Simulation summary

According to HSE06, Mg<sub>4</sub>In<sub>3</sub>Ga(110) surface [P4/mmm, No. 123] (6.8 Å slab) (remark: doubtful: it includes the strain energy of another functional's geometry) has a specific surface energy of 0.7 J/m^2.

According to HSE06, NaYTl<sub>2</sub>Cl<sub>6</sub>(11-20) surface [R-3, No. 148] (11.3 Å slab) has a theoretical lowest direct band-gap energy E<sub>dir</sub> of 4.802 eV.

At the r2SCAN+D3(BJ)-ATM level, CdHg<sub>2</sub>S<sub>2</sub>Se [C2, No. 5] shows a theoretical widest band gap in the vicinity of the Fermi level of 1.279 eV and a theoretical E<sub>LUMO</sub> − E<sub>HOMO</sub> of 1.279 eV.

According to rVV10, a P_S center (next to 3 Hf) in Hf1 S2 Se2 Ta1 [P3m1, no. 156] (1/8 substitution) has a density of states within about 0.4 eV of the Fermi energy of 0.389 states/eV per atom.

At the MS-PBEl level, CdZnSeTe(010) surface [Cc, No. 9] (17.2 Å slab) (remark: doubtful: it includes the strain energy of another functional's geometry) shows a specific surface energy of 0.2 J/m^2.

At the LDA level, PdCu<sub>2</sub>(001) surface [I4/mmm, No. 139] (17.8 Å slab) shows a density of states within about 0.2 eV of the Fermi energy of 0.315 states/eV per atom.

According to N12, N incorporated on the O sublattice (N<sub>O</sub>) in SrRuTeO<sub>6</sub> [P312, No. 149] (site fraction 1/18) has a total spin magnetic moment of the cell of 5 μB and a highest spin magnetic moment among all atomic sites of 1.454 μB.

At the PBEsol level, HfZr<sub>2</sub>Ni<sub>3</sub>Ga<sub>3</sub> [Amm2, No. 38] shows a formation energy from the elements of -0.7 eV per atom.

According to r2SCAN-L, a neutral Hf self-interstitial (Hf<sub>i</sub>) in HfZr<sub>2</sub>Pd [P4/mmm, No. 123] (32-atom simulation cell) has a density of states within about 0.4 eV of the Fermi energy of 0.986 states/eV per atom.

At the MACE-MPA-0 (machine-learned potential) level, Ta<sub>2</sub>Co<sub>3</sub>Si(10-10) surface [P6<sub>3</sub>/mmc, No. 194] (12.5 Å slab) shows a specific surface energy of 2.9 J/m^2.

At the GW (G₀W₀@r2SCAN) level, ZnSnSi<sub>2</sub>O<sub>7</sub> [C2/c, No. 15] shows a theoretical widest band gap in the vicinity of the Fermi level of 5.594 eV and a theoretical E<sub>LUMO</sub> − E<sub>HOMO</sub> of 5.594 eV.

At the DD-RSH-CAM level, Sn<sub>3</sub>SiO<sub>8</sub> [P3, No. 143] shows a theoretical band-gap energy of 6.9 eV.